Formula; Space group; Case; Theory; Remark; Formation energy [eV]
Zr4ZnO2; P21/m; neutral Zr_Zn, 28-atom cell, from the pure elements; PET-OMat-S (machine-learned potential); -; 2.09
CdPtRh2O6; Cmmm; neutral Pt_Rh, 30-atom cell, from the pure elements; SevenNet-l3i5 (machine-learned potential); -; 0.43
Ti5Cu2Al3; P-1; neutral Ti_Al (next to 3 Al, 1 Cu and 8 Ti), 30-atom cell, from the pure elements; r²SCAN; -; 1.17
Ru2CoNi2Al3; R3m; neutral Ni_Co, 32-atom cell, from the pure elements; r²SCAN; -; -0.05
NbRuGe; P-6m2; neutral V_Ru, 36-atom cell, from the pure elements; PET-MAD-S 1.6 (machine-learned potential); -; 2.02
Ti4CrCN4; C2/m; neutral C_N (next to 2 Cr and 4 Ti), 30-atom cell, from the pure elements; HSE; "not the ground state; doubtful: it includes the strain energy of another functional's geometry"; 1.69
Zr8Ga4CN3; P-3m1; neutral V_Ga (site 2 of 2), 48-atom cell, from the pure elements; r2SCAN+SOC; -; 2.80
Sc3Ga2Al3P8; Cmm2; neutral Ga_P (next to 2 Al, 1 Ga and 1 Sc), 32-atom cell, from the pure elements; SevenNet-l3i5 (machine-learned potential); -; 2.03
Au7GaSn2Sb2; I4/mmm; neutral Sn_Au (12-fold site), 24-atom cell, from the pure elements; GGA-PBEsol; -; 0.75
Rh2ZnIn5; P42/m; neutral Zn_In (2-fold site), 32-atom cell, from the pure elements; vdW-DF2; doubtful: it includes the strain energy of another functional's geometry; -1.10
Ge6C; R3m; neutral C_i, 42-atom cell, C-rich; HSE; doubtful: it includes the strain energy of another functional's geometry; 0.93
CsGdMnSe3; Cmcm; neutral V_Se (next to 1 Mn), 36-atom cell, from the pure elements; r²SCAN; "not the ground state; doubtful: it includes the strain energy of another functional's geometry"; 4.35
Hf2Pt2InSb; Fdd2; neutral Li_i, 24-atom cell, from the pure elements; rSCAN; doubtful: it includes the strain energy of another functional's geometry; 0.66
ordered Ba0.5Sr0.5Au2; P6/mmm; neutral Sr_Ba, 24-atom cell, from the pure elements; MACE-MPA-0 (machine-learned potential); -; 0.09
CaScCuS2Te; Cmcm; neutral V_Sc, 36-atom cell, from the pure elements; PET-MAD-S 1.6+D3(BJ) (machine-learned potential); -; 5.92
B-tantalum pentoxide; -; neutral H_i, 28-atom cell, Ta-rich; optB86b-vdW; doubtful: it includes the strain energy of another functional's geometry; 0.97
Pb5SSe3Te; Cm; neutral Pb_Se (site 1 of 3), 30-atom cell, from the pure elements; SCAN+rVV10; doubtful: it includes the strain energy of another functional's geometry; 2.33
Ta2NbW4; Cm; neutral Nb_Ta (14-fold site), 28-atom cell, from the pure elements; r2SCAN+D3(BJ); -; 0.03
W2RuCuAl4; Pmm2; neutral Cu_Al (next to 8 Al and 4 W), 32-atom cell, from the pure elements; WC; doubtful: it includes the strain energy of another functional's geometry; 1.11
Rh3Al4; R-3m; neutral H_i, 28-atom cell, Rh-rich; r2SCAN+SOC; doubtful: it includes the strain energy of another functional's geometry; 0.10
ScHfPt4Si2; Amm2; neutral Hf_Pt (site 2 of 2), 32-atom cell, from the pure elements; MACE-MPA-0 (machine-learned potential); -; 1.58
CaAg2GeSi; I4mm; neutral Si-on-Ge antisite, 25-atom cell, from the pure elements; WC; doubtful: it includes the strain energy of another functional's geometry; 0.05
ordered Zr0.25Ti0.75Fe; P4/mmm; neutral Zr_Ti (site 2 of 3), 32-atom cell, from the pure elements; r2SCAN+rVV10; -; 0.67
SrNbO3; R-3c; neutral O vacancy, 40-atom cell, from the pure elements; MS-B86bl; doubtful: it includes the strain energy of another functional's geometry; 5.77